Calculated properties

Q: What does optB88-vdW//rev-vdW-DF2 give for the splitting of adsorbed SiBr2I2 into adsorbed SiBrI2 and one bromine adatom on the silicon-terminated (210) face of HfSi (axis lengths b < c < a) (remark: the same calculation in rev-vdW-DF2 missed its lab check; an adsorbate has partly split; it probably has a faster way to split)?
A: The forward barrier E_a,fwd, referenced to the adsorbed reactant is 0.19 eV.

Task: estimate the r2SCAN+rVV10 result for polar orthorhombic (Pca21) Hf0.5Zr0.5O2 with Ca on 3.12% of the cation sites and Ta on 6.25% of the cation sites (stress-free, one quasi-random Zr15Hf14Ta2CaO64 cell, uniform polarization reversal with oxygen crossing the cation planes, through Pbcm).
Answer: average displacement of the anions with respect to the cations 0.691 Å and effective charge of an anion over its travel -2.03 e

Q: What does collision-limit rate theory on CCSD(T)//ωB97X-D3(BJ) give for the gas-phase formation of Ni(C2H5)Cl and Zn(C2H5)Cl from NiCl2 and Zn(C2H5)2 via ligand exchange (remark: not checked against measurements; no saddle was found, and the real rate may be far lower; a large T1 diagnostic; one step's saddle wasn't found in DFT; needs a change of spin, so may be far slower; the pair may be trapped as a complex)?
A: The upper-bound log10 k_inf (singlet pathway, T = 100 °C, k_inf in cm3 molecule-1 s-1) is -9.6, the upper-bound log10 k_inf (singlet pathway, T = 200 °C, k_inf in cm3 molecule-1 s-1) is -9.5, the upper-bound log10 k_inf (singlet pathway, T = 300 °C, k_inf in cm3 molecule-1 s-1) is -9.5 and the upper-bound log10 k_inf (singlet pathway, T = 400 °C, k_inf in cm3 molecule-1 s-1) is -9.4.

Task: estimate the CCSD(T)//ωB97X-D3(BJ) result for the gas-phase dissociative electron attachment e⁻ + BCl2(OPh) → BCl(OPh) + Cl⁻ (remark: not checked against measurements).
Answer: E_th (thermochemical, 0 K) 1.61 eV

Q: What does HSE06 + one-dimensional multiphonon theory give for a Zn_{In} center in bixbyite In2O3 [Ia-3] (at the In site with 6 O neighbors (average distance 2.19 Å), spin moment 2 μB in the +1 charge state and 1 μB in the 0 charge state) (remark: the same atoms are lower as another defect; from an extrapolated curve; other routes probably dominate; such values missed their lab check badly, and real capture can be far faster)?
A: The σ_n(T = 300 K) for direct multiphonon capture of an electron at a defect of charge +1 is 2.7e-17 cm², the σ_n(T = 150 K) for direct multiphonon capture of an electron at a defect of charge +1 is 7.8e-18 cm², the σ_n(T = 450 K) for direct multiphonon capture of an electron at a defect of charge +1 is 7e-17 cm², the electron capture coefficient C_n at 300 K by direct multiphonon capture, initial charge state +1 is 6.7e-10 cm³/s and the activation energy of the electron capture cross-section near 300 K, charge state +1 is 0.06 eV.

Task: estimate the transition-state theory on PBEsol result for a single Sb adatom at an A step (with a square microfacet) of Ru(0001) (remark: the same calculation in r2SCAN+rVV10 missed its lab check on barriers).
Answer: hop frequency per pathway along the bottom of the step at 25 °C 200 s⁻¹, hop frequency per pathway along the bottom of the step at 100 °C 23000 s⁻¹, hop frequency per pathway along the bottom of the step at 250 °C 5e+06 s⁻¹ and hop frequency per pathway along the bottom of the step at 400 °C 9.9e+07 s⁻¹

Task: estimate the RPBE ΔSCF on r2SCAN+rVV10 geometries result for a C atom (bonded to 3 H and Pt; one of 2 alike) of intact adsorbed Pt(MeCp)Me3 on bare Rh(111) (coverage 1.01 per nm²) (remark: not checked against measurements; partly dissociated, with a bond stretched by over 18%).
Answer: C 1s binding energy plus the adsorbate-free surface's work function, minus the 1s binding energy of C bonded to 3 H and Pt in gas-phase Pt(MeCp)Me3 -1.07 eV

Q: What does HSE06 on r2SCAN geometries give for an O atom (bonded to 1 In and 2 Ga; to 2 In and 2 Ga without the defect; 2.61 Å from the defect) at an O vacancy (charge 0; the missing O was bonded to 3 Ga; nearest metals Ga at 2.2 Å, Ga at 2.3 Å, Ga at 2.3 Å, Zn at 2.8 Å and Ga at 3.1 Å) in amorphous oxide with a metal composition of In:Ga:Zn = 1:4:1 (remark: such values missed their lab check; a learned potential made the glass; includes a lasting rearrangement of the glass)?
A: The electric quadrupole coupling constant C_Q of the O-17 nucleus is 3.92 MHz.

Task: estimate the CCSD(T)//ωB97X-D3(BJ) result for gaseous WO2 (name: tungsten dioxide) (remark: spin-contaminated).
Answer: adiabatic electron affinity (AEA) 2.07 eV

Task: estimate the HSE06-D3//r2SCAN+rVV10 result for hexafluoroacetylacetone (enol) adsorbed on fluorinated rutile SnO2(110), with 4.7 terminal F and 4.7 bridging F per nm² (0.78 intact molecules per nm²) (remark: not checked against measurements; the gap nearly closes, so it's sensitive to the cell and method; depends on the slab's thickness).
Answer: adsorption energy (negative if bound) -0.54 eV

Q: What does RPBE//rev-vdW-DF2 give for Si2H6 on O-precovered (13.4 O/nm²) Ru/Si-terminated CsCl-type RuSi(110) (A = 0.97 nm²) (remark: the same calculation in rev-vdW-DF2 missed its lab check on clean surfaces; the surface itself rearranges; it may split as it lands; the layer has a lower arrangement that the search missed; may include a further rebuilding of the surface)?
A: The adsorption energy E_ads (negative = bound) is 0.25 eV.

Q: What does a mean-field microkinetic model on optB88-vdW//rev-vdW-DF2 (worse than guessing on published processes) give for thermal ALD of Cu on Cu(111) from Cu(P(CH3)3)(acac), then N2H4 (doses: 10 Pa for 2 s then 100 Pa for 10 s, with 5 s purges, acac: acetylacetonate) (remark: this model missed its lab check; the model has no sink for the precursor's carbon, so any that stays limits growth; unlimited, CVD-like growth from an endless supply of gas, with solid Cu3N (which is unstable to its elements at 300 °C, and so stands for an impure film) favoured)?
A: The net number of Cu atoms deposited per unit area per cycle at 100 °C is 58000 atoms/nm².

Q: What does r2SCAN meta-GGA give for the N_O defect in a-In-Ga-O (In/Ga = 1/5) (charge +1, as N bonded to an O, with O bonded to Ga at 1.99 Å, Ga at 2.19 Å, In at 2.37 Å, and N bonded to Ga at 1.91 Å, Ga at 1.91 Å) (remark: a learned potential made the glass)?
A: The length of the O–N bond is 1.550 Å, the highest harmonic frequency from a partial Hessian of the defect atoms only is 730 cm-1, the Bader charge on that O atom is -0.92 e and the Bader charge on that N atom is -0.91 e.

Task: estimate the r2SCAN meta-GGA result for a near-interface O interstitial at Al2O3 on Al0.25Ga0.75N(0001) (0.5 Å into the Al0.25Ga0.75N from interface 1, the Ga face, (0001), of Al0.25Ga0.75N against Al2O3, bonded to 1 Al + 3 Ga at charge +2, bonded to 1 Al + 2 Ga at charge -2) (remark: one site in one model; includes a wider rearrangement of the stack; the defect moves or rebonds away from this site; the same calculation in HSE06 missed its lab check).
Answer: +2/+1 trap level above the Al0.25Ga0.75N valence band edge 0.43 eV and +1/0 trap level above the Al0.25Ga0.75N valence band edge 0.71 eV

Q: What does PBEsol on HSE06 geometries give for the Zr_{Al}–Ti_{Al} center in wurtzite AlN (charge 0, spin 1, about Cs symmetry, nucleus: Al with 4 N at 1.83 to 1.90 Å, 3.23 Å from the atom with the most spin, mean of 2 alike) (remark: the ground state is unsure)?
A: The e²qQ/h of ²⁷Al is 3.38 MHz and the Voronoi spin population of the atom is 0.017 electrons.

Q: What does LAK with a full core hole on r2SCAN geometries give for an O atom (neighbours Zn at 1.91 Å (which has 4 O), Zn at 1.99 Å (4 O), Zn at 2.02 Å (5 O), Zn at 2.03 Å (4 O); 3.3 Å from the defect) at an O vacancy (charge 0; the missing O was bonded to 2 Ga and 1 Zn; nearest metals Ga at 1.3 Å, Ga at 1.5 Å, Zn at 2.6 Å, Zn at 3.1 Å and Zn at 3.1 Å) in amorphous Ga-Zn oxide (Ga:Zn = 1:5) (remark: such values missed their lab check; a learned potential made the glass)?
A: The O K-edge onset energy relative to that of the same atom in the defect-free cell is -0.12 eV and the O K-edge NEXAFS centroid shift referenced to the same atom without the defect is 0.29 eV.